Ga4N3Cl3, sheet, -1% uniaxial strain along a shortest lattice vector; PBE+D3(BJ) (remark: doubtful); ionization potential 6.47 eV
ordered W0.5Mo0.5S2, sheet, ε_biax = +4% in plane; PBEsol; ionization potential 5.67 eV
HfS2, sheet; HSE06@PBE; ionization potential 6.96 eV
S1 Se1 Sn1, sheet; PBE (remark: doubtful); ionization potential 6.39 eV
copper dichloride (CuCl2), sheet, uniaxial strain of -3% in the sheet plane, transverse to the shortest primitive vector; PBEsol+U (remark: doubtful: it relaxed to a cell whose proportions differ from the given one's by over 8%); ionization potential 7.04 eV
ordered Hf0.5Ti0.5STe0.25Se0.75, sheet; r²SCAN (remark: doubtful); ionization potential 5.62 eV
SnO, sheet; PBEsol; ionization potential 5.51 eV
ordered Hf0.75Ti0.25Se2, sheet, uniaxial strain of +0.5% in the sheet plane, transverse to the shortest primitive vector; HSE06; ionization potential 5.96 eV
In3GaTe2Se2, sheet, -2% uniaxial strain in its plane, at right angles to a shortest lattice vector; LDA (remark: doubtful); ionization potential 5.76 eV
zirconium(IV) selenide (ZrSe2), sheet; LDA; ionization potential 5.72 eV
ZrSeTe, sheet; PBE (remark: doubtful); ionization potential 5.67 eV
Cs2Se, sheet; PBEsol; ionization potential 2.43 eV
Mo1 S6 W2, sheet, uniaxial strain of +2.4% in the sheet plane, transverse to the shortest primitive vector; PBE; ionization potential 5.79 eV
Mo1 Se1 Te1, sheet; PBEsol (remark: doubtful); ionization potential 4.86 eV
ordered GaSe0.5S0.5, sheet; HSE06@PBE (remark: doubtful); ionization potential 6.44 eV
As2Te3, sheet, +1.6% biaxial strain in its plane; r2SCAN+D3(BJ); ionization potential 4.97 eV